Computed values

Crystal	Symmetry	Case	Method	Remark	Result
TaReS3Te	P3m1, trigonal	-	DFT-LDA	-	calculated band gap 0.00 eV
PtCo3SnS2	R-3m	-	DFT (PBEsol)	-	volume 14.4 Å³/atom
TiNbRu4IrAl3	Amm2, orthorhombic	biaxially strained by -2.25% in the (100) plane	PET-OMAD-S (machine-learned potential)	-	volume 13.6 Å³/atom
CoNi3Si8	P4/mmm, tetragonal	-	DFT (PBE)	-	lattice constant a 3.834 Å; lattice constant c 10.78 Å; density 4.818 g/cm³; mean distance to the nearest neighbour 2.329 Å
CsLaMoO5	P4/nmm, tetragonal	at p = 3 GPa	DFT (PBEsol)	-	lattice constant a 5.799 Å; lattice constant c 8.168 Å; density 5.414 g/cm³; mean distance to the nearest neighbour 2.053 Å
LuPtCu4	F-43m	-	DFT (PBEsol)	-	lowest optical phonon at the zone centre (negative if imaginary) 95.15 cm⁻¹
FeCo4Ni3	P3m1, trigonal	+1.8% [11-20]/[1-100] shear strain	TPSS	-	net moment 1.37 μB/atom
Ga5As2Sb3	R3m, rhombohedral	uniaxial strain ∥ [0001]: +1.5%	PET-OMAD-S (machine-learned potential)	-	volume 26.4 Å³/atom
Zn2SSe	P-4m2	+2.25% biaxial strain in the (001) plane	Stillinger-Weber (force field)	-	volume 21.9 Å³/atom
GaB7N4P4	Pmm2	at 2 GPa	GFN1-xTB (tight binding)	-	calculated smallest direct gap 0.300 eV
Co2Au3	R-3m, rhombohedral	-	r2SCAN meta-GGA	doubtful: it includes the strain energy of another functional's geometry	energy of formation 0.25 eV/atom
Ba2PbWO6	I4/m, tetragonal	-	DFT (PBE)	doubtful: it includes the strain energy of another functional's geometry	energy of formation -2.50 eV/atom
Nb4C3Si	P63/mmc	-1% uniaxial strain along [0001]	DFT (PBEsol)	-	calculated band gap 0.00 eV
Ca2TiMoO6	Fm-3m, cubic	-	optB88-vdW	-	energy of formation -3.19 eV/atom
TaVN2	P3m1, trigonal	-	PET-OMAD-S (machine-learned potential)	-	energy of formation -1.01 eV/atom
AgLiTaNbO6	R3, rhombohedral	+2% strain along the [0001] axis, no transverse cell relaxation	DFT (PBE)	-	energy relative to the unstrained cell 2.401 meV/atom; uniaxial stress, positive in tension 3.601 GPa